{"formula": "Cu4ZnCdGe2Te8", "sg": "C2", "xc": "DFT-LDA", "remark": "doubtful: it includes the strain energy of another functional's geometry", "ΔH_mix relative to Cu2CdGeTe4 (C2) and Cu2ZnGeTe4 (C2) [meV/atom]": 2.437}